Computed values

Compound; Symmetry; Method; Computed band gap [eV]
AlSe; R-3m; HSE06+D3(BJ); 1.61